Compound	Space group	System	Functional	Remark	Result
NbWV2S8	Pmm2	neutral S vacancy (next to 1 V and 2 W), 24-atom cell, from the pure elements	vdW-DF-cx	doubtful: it includes the strain energy of another functional's geometry	formation energy 3.85 eV
Al5As3Sb2(010) slab	No. 8	t_film = 4.2 Å	MS0	-	VBM depth below vacuum 5.65 eV
InNiO3(001) slab	No. 62	t_film = 10.2 Å	r2SCAN meta-GGA	-	⟨dNN⟩ 1.952 Å; vertical distance between the film's topmost and bottommost nuclei 9.303 Å; min. internuclear distance 1.874 Å
Sr2PtPd3Ga4	P-4m2	neutral Pd vacancy (4-fold site), 30-atom cell	HSE06 hybrid DFT	-	mean density of states in a window of roughly ±0.4 eV centred on EF 0.399 states/eV per atom
Sc2O	-	(101) film, about 12 Å thick, with La for the outermost Sc	HISS+SOC	-	calculated E_gap 0.00 eV
Cu4Al7NiO16	Cmm2	close pair	r2SCAN+rVV10	doubtful: it includes the strain energy of another functional's geometry	pair binding energy (negative = bound) 0.518 eV
LaPdCuSn2(010) slab	No. 11	t_film = 8.9 Å	AM05	doubtful: it includes the strain energy of another functional's geometry	surface energy 1.16 J/m²
ZnFePO5	P-1	neutral Fe-on-Zn antisite, 32-atom cell	TASK	-	total spin moment per cell 4 μ_B; largest local magnetic moment (spin contribution) 4.225 μ_B
Hf3RhCoCuAl3	No. 174	neutral antisite Al on the Hf sublattice, 27-atom cell, chemical potentials of the pure elements	r2SCAN+SOC	doubtful: it includes the strain energy of another functional's geometry	formation energy 1.06 eV
CdI2 (cadmium(II) iodide)	No. 166	sheet, 1 ML	r2SCAN+D3(BJ)-ATM	-	cleavage energy 0.16 J/m²
Li3LaAg4	No. 12	-	GGA-PBEsol	-	unit cell dimension a 7.809 Å; b-axis lattice constant 4.507 Å; c 9.028 Å; theoretical density 6.452 g/cc; ⟨dNN⟩ 2.698 Å; Ag–neighbour distance averaged over the 10 closest atoms 2.875 Å
La4Br5Cl	C2/m	-	WC	-	calculated E_gap 0.00 eV